orthorhombic AgLiCs₂BrCl₃ (Pmm2) / GGA-PBEsol (remark: doubtful: the cell and its end members may not have kept one structure) / energy of mixing from Cs2LiAgBr4 and Cs2LiAgCl4 in the P4mm structure 5.282 meV/atom
Cs2LiAgBr2Cl2 (Pmm2) / MACE-MPA-0 (machine-learned potential) (remark: doubtful: the cell and its end members may not have kept one structure) / energy of mixing from Cs2LiAgBr4 and Cs2LiAgCl4 in the P4mm structure 9.428 meV/atom